First-principles data

When orthorhombic GaCaSr (space group Pnma, No. 62) is calculated with r²SCAN, the strontium electric field gradient (V_zz) is 3.15 ×10²¹ V/m², the η of the EFG at Sr is 0.30, the magnitude of the Sr quadrupole coupling constant is 23.2 MHz, the highest nuclear quadrupole resonance frequency of strontium is 3.85 MHz, the calcium electric field gradient (V_zz) is 0.81 ×10²¹ V/m² and the η of the EFG at Ca is 0.54. We ran r2SCAN+U+rVV10 shifted to the HSE06 gap on RbMnNpBr6 (space group P-31c) and found that its refractive index in the long-wavelength limit is 1.73, its ion-clamped dielectric constant is 2.99, its 589 nm refractive index is 1.76, its double refraction at long wavelengths is 0.042, its Δn(589 nm) is 0.050 and its V-number is 36. When cubic double perovskite RuGdBa2O6 is calculated with r²SCAN, the magnitude of the Gd quadrupole coupling constant is 9.59 MHz, the highest nuclear quadrupole resonance frequency of gadolinium is 4.80 MHz, the ruthenium electric field gradient (V_zz) is 0.40 ×10²¹ V/m², the η of the EFG at Ru is 0.03, the magnitude of the Ru quadrupole coupling constant is 4.43 MHz and the highest nuclear quadrupole resonance frequency of ruthenium is 1.33 MHz. When WPd6Cu5 (space group Cmmm) is calculated with r²SCAN, the DOS at E_F with SOC is 0.45 per eV per atom.